Simulation summary

Q: What does r2SCAN with the coupling to phonons give for CrB-type YSi (Cmcm)?
A: The Sommerfeld coefficient γ in r2SCAN, with any correction for spin-orbit coupling is 2.83 mJ/(mol K²).

Task: estimate the r²SCAN result for YNiGe (Pnma).
Answer: volume 17.6 Å³/atom

Task: estimate the r²SCAN result for Zn3Al2 (R-3m).
Answer: bulk modulus 86 GPa

Task: estimate the r²SCAN result for In4AsP3 (Amm2).
Answer: volume 26.4 Å³/atom

Q: What does r²SCAN give for DyFe2Si2 (I4/mmm) (remark: 4f moments left out)?
A: The largest atomic moment is 2.60 μB, the magnetisation is 0.75 T, the size of the spin polarisation at Fermi level is 12 % and the lead of parallel spins over the best other order is 38 meV per magnetic atom.

Q: What does r²SCAN give for Hg3Pb4 (Cm)?
A: The volume is 28.2 Å³/atom.

Q: What does Boltzmann equation in r2SCAN, with S's mass set to 79 give for SrLu2S4 (Pnma) (temperature: 300, mass of: S, mass: 79.0)?
A: The mean lattice thermal conductivity at 300 K by the Boltzmann equation in r2SCAN, with one element's mass changed is 2.50 W/(m K), the lattice thermal conductivity in its best direction at 300 K by the Boltzmann equation in r2SCAN, with one element's mass changed is 3.98 W/(m K), the lattice thermal conductivity in its worst direction at 300 K by the Boltzmann equation in r2SCAN, with one element's mass changed is 1.56 W/(m K), the ratio of the best direction's lattice thermal conductivity to the worst's at 300 K by the Boltzmann equation in r2SCAN, with one element's mass changed is 2.55, the mean lattice thermal conductivity with one isotope of each element at 300 K by the Boltzmann equation in r2SCAN, with one element's mass changed is 2.52 W/(m K) and the mean width of the phonons, as a share of their frequency, at 300 K by the Boltzmann equation in r2SCAN, with one element's mass changed is 1.22 %.

Q: What does r²SCAN give for FePt5Ga2 (Cmmm)?
A: The density is 16.55 g/cm³, the energy above competing phases is 17 meV/atom, the cohesive energy is 5.34 eV/atom and the states at Fermi level is 0.27 per eV per atom.

Q: What does PBEsol give for Cu2ZnGeTeS3 (P1) (temperature: 300)?
A: The lattice thermal conductivity in its best direction at 300 K by the Boltzmann equation in PBEsol is 7.63 W/(m K), the mean lattice thermal conductivity with one isotope of each element at 300 K by the Boltzmann equation in PBEsol is 7.40 W/(m K), the share of the heat-carrying phonons' scattering that is by four-phonon collisions at 300 K by the Boltzmann equation in PBEsol is 14.2 %, the free path beyond which half of the heat is carried at 300 K by the Boltzmann equation in PBEsol is 147.9 nm, the lattice thermal conductivity along a at 300 K by the Boltzmann equation in PBEsol is 7.18 W/(m K) and the lattice thermal conductivity along b at 300 K by the Boltzmann equation in PBEsol is 7.49 W/(m K).

Task: estimate the r²SCAN result for Hf2ZnN (P63/mmc).
Answer: ratio of the second-greatest to the greatest of the three principal plasma energies 1, share of sunlight that a flat surface absorbs 45 %, transmittance of daylight through a film 10 nm thick 26 %, plasmonic quality −ε1/ε2 at 633 nm 0.00, reflectance at 633 nm 53 % and contrast of the reflectance between polarisations at 633 nm 1 points

Task: estimate the r²SCAN result for TlLaS2 (R-3m).
Answer: magnetic moment 0.00 μB/atom

Task: estimate the r2SCAN+U result for Cr4O(PO4)2 (P21/c).
Answer: computed least direct gap 1.71 eV

Q: What does r2SCAN with independent particles and G0W0's gap, at 589 nm give for Zn3Ta2O8 (C2/c) (gap: G0W0, wavelength: 589, thickness: 500)?
A: The refractive index at 589 nm, if that lies below the direct gap is 1.98 and the birefringence at 589 nm, if that lies below the direct gap is 0.026.

Q: What does r²SCAN give for trinickel phosphide (Ni3P) (I-4)?
A: The root-mean-square Fermi velocity is 2.28 10⁵ m/s, the plasma frequency along a is 2.04 eV, the plasma frequency along b is 2.04 eV and the plasma frequency along c is 3.49 eV.

When MnBi (P63/mmc) is measured, the density is 9040 kg/m³ (NiAs type).
Task: estimate the r²SCAN result for α-manganese bismuthide.
Answer: density 9.01 g/cm³, energy above competing phases -45 meV/atom, cohesive energy 2.80 eV/atom and states at Fermi level 0.38 per eV per atom

Task: estimate the r²SCAN result for TlHoTe2 (R-3m) (remark: 4f moments left out).
Answer: magnetic moment 0.00 μB/atom